DFT results

crystal	symmetry	system	method	remark	result
HfZr2SiO8	No. 8	-	SCAN	doubtful	mh* (harmonic average over directions) 5.531 m_e
SbAl3PAs3	Pm	-	DFT (PBEsol)	-	bulk modulus K 52 GPa
Sn2SSe	P4/mmm	-	SevenNet-0 (machine-learned potential)	-	mean atomic volume 26.4 Å³ per atom
HfTaCSi	No. 160	-1.2% biaxial strain in the (0001) plane	PET-MAD-S 1.6 (machine-learned potential)	-	mean atomic volume 14.4 Å³ per atom